HSE06 predicts that a Pd-for-Au substitution (site 2 of 5) in TiAu9 in C2/m (sublattice concentration 1/27) has a density of states within about 0.4 eV of the Fermi energy of 0.354 states/eV per atom.

HSE06 gives Ni6Ga2N in Fm-3m a density of states within about 0.4 eV of the Fermi energy of 0.338 states/eV per atom.

HISS predicts that a Si-for-C substitution (site 1 of 6) in Ta2Mo3CrC6 in P3m1 (sublattice concentration 1/24) has a density of states within about 0.4 eV of the Fermi energy of 0.320 states/eV per atom.

r2SCAN predicts that a Pb-for-Ga substitution in Zr2GaSb3 in P-4m2 (sublattice concentration 1/4) has a density of states within about 0.4 eV of the Fermi energy of 0.346 states/eV per atom.

r2SCAN+D3(BJ)-ATM+SOC gives the neutral Sb self-interstitial in In3Ga3P4Sb2 in P1 (supercell of 36 atoms) a density of states within about 0.4 eV of the Fermi energy of 0.115 states/eV per atom.

PBEsol predicts that an Au-for-Ag substitution in Co3Ag in P-6m2 (sublattice concentration 1/9) has a density of states within about 0.4 eV of the Fermi energy of 0.966 states/eV per atom, an electron spin polarization in an energy window around E_F of -56.42 %, a total magnetization of the cell of 41.99 μ_B and a largest single-site spin moment (m_max) of 1.644 μ_B.

WC gives HfTa4C5 in I4/m a density of states within about 0.4 eV of the Fermi energy of 0.293 states/eV per atom.

HSEsol gives Ba3Sc2TaO9 in P-3m1 a density of states within about 0.4 eV of the Fermi energy of 0.433 states/eV per atom.

vdW-DF3-opt2 gives purple plague (AuAl2) a density of states within about 0.4 eV of the Fermi energy of 0.299 states/eV per atom.

PBEsol predicts that a neutral Sb vacancy (site 1 of 2) in In5AsSb4 in C2/m (30-atom cell) has a density of states within about 0.4 eV of the Fermi energy of 0.511 states/eV per atom.

HSE06 predicts that MgSc4Ir2Cu in R-3m has a density of states within about 0.4 eV of the Fermi energy of 0.528 states/eV per atom.

PBEsol predicts that a Sn-for-Fe substitution in FeCu4S4 in I-42m (sublattice concentration 1/4) has a density of states within about 0.4 eV of the Fermi energy of 0.365 states/eV per atom, an electron spin polarization in an energy window around E_F of 38.19 %, a total magnetization of the cell of 11.87 μ_B and a largest single-site spin moment (m_max) of 2.906 μ_B.